Computed values

PBEsol predicts that Y4GaN5 (space group R-3m) has a computed direct gap E_g,dir of 1.025 eV.